DFT results

Within r2SCAN on r2SCAN+rVV10 geometries, a surface Al atom (bonded to 3 O, and to F of the adsorbate; 0.3 Å above the adsorbate-free surface's top heavy atom) beside reacted WF6 (split into F4W (on Al and O) and 2 × F (on Al)) on bare α-Al2O3 (0001) substrate (coverage 0.73 per nm²) (remark: other products may be lower) is found to have a Bader charge on Al in the ground state of 2.48 e and a final-state Bader charge of Al, including the core-hole charge of 2.99 e.

Within DFT-r2SCAN, Ca on Al's site in wurtzite AlN (P63mc) (charge -1, atom: Al with 4 N at 1.82 to 1.91 Å, 3.2 Å from the defect) is found to have a ground-state Bader charge of Al of 2.39 e and a defect-induced change in the Bader charge on aluminum of -0.01 e.

An Al atom (in C2H6Al; bonded to 2 C, and to F of the surface) of reacted AlMe3 (split into C2H6AlF (with F from the slab, with no bond to the surface) and CH3 (on Si)) on β-Si3N4(0001) with 6.0 F and 6.0 NH per nm² (coverage 0.67 per nm²) was studied in r2SCAN on r2SCAN+rVV10 geometries (remark: other products may be lower), where its Bader charge on Al in the ground state equals 2.31 e, its final-state Bader charge of Al, including the core-hole charge equals 2.42 e and its ΔN_Bader of the adsorbate (core-hole state minus ground state, overestimates charge transfer) equals 0.19.

Within r2SCAN on r2SCAN+rVV10 geometries, an Al atom (bonded to H and N, and to 2 Ni of the surface) of intact adsorbed AlH3(NMe3) on clean (110)-oriented NiAl surface (coverage 1.08 per nm²) is found to have a Bader charge on Al in the ground state of 2.15 e, a final-state Bader charge of Al, including the core-hole charge of 1.36 e and a ΔN_Bader of the adsorbate (core-hole state minus ground state, overestimates charge transfer) of 1.53.

An Al atom (bonded to 4 O at 1.74 to 1.79 Å; 2.9 Å into the amorphous Al2O3 from the electrode's outer plane) in a stack of a-Al2O3 between platinum (111) contacts was studied in DFT-r2SCAN (remark: one small model of the interface), where its Bader charge on Al in the ground state equals 2.57 e and its number of electrons gained by the core-ionized atom in bands within ~1 eV of EF equals 0.00.

Within r2SCAN on r2SCAN+rVV10 geometries, a surface Al atom (bonded to 6 Ru and 3 Al, and to C and Ru of the adsorbate; level with the adsorbate-free surface's top heavy atom) beside intact adsorbed tricarbonyl(2,3-dimethylbutadiene)ruthenium on clean (110)-oriented RuAl surface (coverage 1.00 per nm²) (remark: at best metastable, as a reacted form is lower) is found to have a Bader charge on Al in the ground state of 1.93 e and a final-state Bader charge of Al, including the core-hole charge of 0.55 e.

Within DFT-r2SCAN, an added Al atom (bonded to 3 O at 1.74 to 1.90 Å, 1 N at 2.25 Å and 1 Ti at 3.22 Å; 0.7 Å outside the electrode's outer plane) at Al on N's site (0.7 Å outside the electrode's outer plane) in a stack of amorphous HfO2 between TiN(001) electrodes with 5.2 more O per nm² (remark: one small model of the interface; the stack has a lower, rebuilt form; includes a wider rearrangement of the stack; atoms move off their sites) is found to have a Bader charge on Al in the ground state of 1.99 e.

single Al atom on bicrystalline freestanding monolayer h-BN, 21.8° tilt boundary, 5-7 ring structure with N-N bonds (where it lands from above) was studied in r2SCAN+rVV10, where its Bader partial charge of aluminum equals 0.21 e, its μ_Al (Hirshfeld) equals 0.64 μ_B, its total spin moment of the cell equals 1 μ_B and its shortest Al-N distance equals 2.45 Å.

Within DFT-r2SCAN, Al on Pd's site in amorphous Pd80Si20 (mean over sites) (remark: a learned potential made the glass) is found to have a Bader partial charge of aluminum of 1.97 e, a V_Bader(Al) of 6.1 Å³, a magnetic moment on Al of 0.0 μ_B and a shortest Al–X distance (X = any atom) of 2.51 Å.

Interstitial Al (Al_i) diffusion in MoN (Pnma) (axes b < c < a) was studied in DFT-r2SCAN, where its q_Bader(Al) at the transition state equals 2.38 e, its magnetic moment of Al at the transition state equals 0.0 μ_B, its transition-state relaxation volume equals 23.3 Å³, its d_min(Al-N) at the TS equals 1.85 Å and its d_min(Al-Mo) at the TS equals 2.25 Å.

A surface Al atom (bonded to 5 Al, and to Cl and Mo of the adsorbate; 1.4 Å above the adsorbate-free surface's top heavy atom; one of 3 alike) beside the adsorbed product of the step MoCl4* → MoCl3* + Cl* (earlier: MoCl5 dissociates at its bond to Cl) on bare Al(111) (coverage 0.91 per nm²) was studied in r2SCAN on r2SCAN+rVV10 geometries (remark: the product may have lower forms), where its Bader charge on Al in the ground state equals 1.00 e, its final-state Bader charge of Al, including the core-hole charge equals -0.35 e and its range of initial-state Al 2p3/2 core-level shifts among like atoms (max − min) equals 0.15 eV.

Within DFT-r2SCAN, an Al dopant on a W site in W2N (I41/amd) is found to have a partial charge on aluminum from Bader analysis of 2.00 e, a magnetic moment on the Al atom of 0.0 μ_B, a relaxation volume of -1.1 Å³ and a minimum Al-N distance of 2.02 Å.

Within DFT-r2SCAN, Al diffusion by exchange with a vacancy in TaN (P-6m2) (on Ta's site, paired with a vacancy of Ta) (remark: a structure wasn't relaxed in its final electronic state) is found to have a q_Bader(Al) at the transition state of 2.33 e, a magnetic moment of Al at the transition state of 0.07 μ_B, a transition-state relaxation volume of -2.4 Å³, a d_min(Al-N) at the TS of 2.10 Å and a d_min(Al-Ta) at the TS of 2.69 Å.

Within r2SCAN on r2SCAN+rVV10 geometries, an Al atom (in CH3AlCl; bonded to C and Cl, and to 3 Ru of the surface) of reacted AlMeCl2 (split into CH3AlCl (on Ru) and Cl (on Ru)) on clean (0001) surface of ruthenium (coverage 0.99 per nm²) (remark: other products may be lower) is found to have a Bader charge on Al in the ground state of 2.00 e, a final-state Bader charge of Al, including the core-hole charge of 1.19 e and a ΔN_Bader of the adsorbate (core-hole state minus ground state, overestimates charge transfer) of 1.58.

An Al dopant on a Nb site in NbC (Fm-3m) was studied in DFT-r2SCAN, where its partial charge on aluminum from Bader analysis equals 2.48 e, its magnetic moment on the Al atom equals 0.0 μ_B, its relaxation volume equals -3.0 Å³ and its minimum Al-C distance equals 2.18 Å.

An Al atom (bonded to 2 C and Cl, and to O of the surface) of intact adsorbed AlMe2Cl on p(2×2)-O/Ir(111) (0.25 ML, fcc hollow) (coverage 0.98 per nm²) was studied in r2SCAN on r2SCAN+rVV10 geometries (remark: at best metastable, as a reacted form is lower), where its Bader charge on Al in the ground state equals 2.32 e, its final-state Bader charge of Al, including the core-hole charge equals 2.44 e and its ΔN_Bader of the adsorbate (core-hole state minus ground state, overestimates charge transfer) equals 0.39.